First-principles data

With MACE-MPA-0 (machine-learned potential), we obtain for the point defect Sn(Al) in Heusler VNi2Al (1 in every 8 substituted) a ΔE_sub of 1.06 eV.

With DFT (PBEsol), we obtain for Ca substituting for Na in Na2UO4 in Pbam (1 in 8) a ΔE_sub of -2.36 eV.